Simulation summary

DFT (r2SCAN) gives Sr₃Na₅ (No. 123) an avg. Bader charge (Na) of 0.17 e.
DFT (r2SCAN) predicts that NpPa₃Li₄Se₈ (No. 166) has an avg. Bader charge (Li) of 0.91 e, an avg. Bader charge (Pa) of 1.84 e, an avg. Bader charge (Np) of 1.67 e and an avg. Bader charge (Se) of -1.35 e.